Computed values

We ran PET-OMat-S (machine-learned potential) on the Rh-Co-Ni-Ag compound Rh2CoNi5Ag4 in #1 and found that its formation enthalpy is 0.20 eV/atom.

When Ti2NSb in P63/mmc is calculated with r²SCAN+SOC (remark: doubtful: it includes the strain energy of another functional's geometry), the formation enthalpy is -1.16 eV/atom.

When TaMn5Al4 in P4/mmm is calculated with r²SCAN (remark: doubtful), the formation enthalpy is -0.24 eV/atom.

We ran LDA on the Ni-In-Sn-Bi compound Ni4In2Sn5Bi in #111 (remark: doubtful: it includes the strain energy of another functional's geometry) and found that its formation enthalpy is -0.06 eV/atom.

We ran HSE06 on gold tin arsenide (Au5SnAs2) in #71 and found that its formation enthalpy is 0.13 eV/atom.

We ran optB86b-vdW on MoCu in P4/mmm (remark: doubtful: it includes the strain energy of another functional's geometry) and found that its formation enthalpy is 0.24 eV/atom.

We ran LDA on BaTaSbO6 in #149 and found that its formation enthalpy is -2.74 eV/atom.

We ran LDA on InAl3N2As2 in #156 (remark: doubtful: it includes the strain energy of another functional's geometry) and found that its formation enthalpy is -0.42 eV/atom.

We ran HSE06 on RhCu5 in Cmmm (remark: doubtful: it includes the strain energy of another functional's geometry) and found that its formation enthalpy is 0.01 eV/atom.

When CsAuTeSe2 in C2/c is calculated with r²SCAN, the formation enthalpy is -0.58 eV/atom.

When a sheet of Ga6Te4SeS in #8 (1 monolayer) is calculated with rVV10, the formation enthalpy is -0.33 eV/atom.

We ran SevenNet-0 (machine-learned potential) on the Ti-Mn-Pt compound Ti5MnPt6 in #71 and found that its formation enthalpy is -0.89 eV/atom.

We ran BEEF-vdW on LuAu4 in I4/m (remark: doubtful: it includes the strain energy of another functional's geometry) and found that its formation enthalpy is -0.52 eV/atom.

When the Ag-Cu compound Ag5Cu3 in #166 is calculated with BEEF-vdW, the formation enthalpy is 0.10 eV/atom.

We ran r²SCAN+D3(BJ) on Hf3Zr2S6Se4 in #8 and found that its formation enthalpy is -1.76 eV/atom.

When ScZrSnC in P63mc is calculated with PET-OMAD-S (machine-learned potential), the formation enthalpy is -0.82 eV/atom.

We ran HSE06 on the Mg-Pd-Sn compound Mg5Pd4Sn in #123 (remark: doubtful: it includes the strain energy of another functional's geometry) and found that its formation enthalpy is -0.73 eV/atom.

When K4ZnP2 in R-3m is calculated with MACE-MPA-0 (machine-learned potential), the formation enthalpy is -0.41 eV/atom.

We ran OFR2 on HfTiFeIr in F-43m (remark: doubtful: it includes the strain energy of another functional's geometry) and found that its formation enthalpy is -0.66 eV/atom.

When the Nb-Rh-Co compound Nb2RhCo in #123 is calculated with r²SCAN, the formation enthalpy is -0.19 eV/atom.

We ran rSCAN on SrHBr2 in #6 (remark: doubtful: it includes the strain energy of another functional's geometry) and found that its formation enthalpy is -1.89 eV/atom.

We ran PBEsol on the Y-Sc-Ir compound YSc4Ir5 in #123 and found that its formation enthalpy is -0.93 eV/atom.

We ran vdW-DF-cx on the Sc-Ir-Pt compound Sc5IrPt4 in #123 (remark: doubtful: it includes the strain energy of another functional's geometry) and found that its formation enthalpy is -1.23 eV/atom.

We ran r²SCAN+D3(BJ) on a sheet of Bi2Sb4STe8 in #8 (1 monolayer) and found that its formation enthalpy is -0.13 eV/atom.